{"compound": "SrGaAsO", "space_group": "P63mc", "method": "r2SCAN", "strongest infrared line [cm-1]": 324, "strongest infrared line's intensity [km/mol]": 778, "total infrared intensity [km/mol]": 2004, "highest polar longitudinal frequency [cm-1]": 644}